DFT results

Q: What does LDA give for Ta2TiMo9 (space group Immm) (remark: doubtful: it includes the strain energy of another functional's geometry)?
A: The energy of mixing from TiMo3 and TaMo3 in the Immm structure is -3.996 meV/atom.